Calculated properties

monoclinic Ca8Te3SeF8 (No. 12)
functional: SevenNet-0 (machine-learned potential)
Voigt–Reuss–Hill shear modulus: 14.70 GPa
isotropic Young's modulus in the Voigt–Reuss–Hill (VRH) scheme: 39.85 GPa
VRH Poisson's ratio: 0.356
aggregate compressional wave velocity VP: 4.074 km/s
isotropic aggregate VS: 1.929 km/s
Debye temperature from elastic constants: 239.5 K

Rh7Zn (Fm-3m)
functional: PBEsol
V/N: 13.5 Å3/atom

cubic NbTaCs6Po8 (No. 215)
functional: r²SCAN
calculated min. direct gap: 1.444 eV

Ta3W2Nb3 (Imm2), on the lattice of Ta3W2Mo3
functional: r²SCAN
calculated electronic band gap: 0.00 eV

white tin (Sn), +2.4% uniaxial strain along [001]
functional: SG4
remark: doubtful
strain energy: 3.217 meV atom⁻¹

monoclinic ReRh3As4 (No. 6), -1% biaxial strain in the (001) plane
functional: r²SCAN
longest Rh–neighbour distance in the first coordination sphere: 3.086 Å
out-of-plane strain normal to (001): 1.097 %

orthorhombic TlU2Se6 (No. 71), +1.2% biaxial strain in the (001) plane
functional: PBEsol
remark: doubtful: the k-mesh, or the interpolation on it, may be too coarse
net spin moment: 0.39 μB per atom

hexagonal SnCu2 (No. 194)
functional: MS-PBEl
formation energy per atom: 0.13 eV per atom

tetragonal LuYP (No. 129)
functional: r²SCAN
crystallographic density Dx: 7.287 g/cm^3
mean nearest-neighbor separation: 2.909 Å
a-axis length: 4.140 Å
length of lattice vector c: 7.841 Å
mean P-site bond distance (CN = 9): 2.978 Å

triclinic Zn3P2O8 (No. 2), -1.5% uniaxial strain along [010]
functional: r²SCAN
electron effective mass: 0.43 m0

orthorhombic WV3 (No. 71)
functional: PBEsol
density of states N(E) averaged over approximately EF ± 0.2 eV: 1.316 states/eV per atom
average Fermi velocity: 3.618 10⁵ m/s

rhombohedral Ge6SnSe8 (No. 148), +3.6% shear strain between [1-100] and [0001]
functional: r2SCAN+rVV10
strain energy: 0.637 meV atom⁻¹
shear component of the stress tensor: 0.221 GPa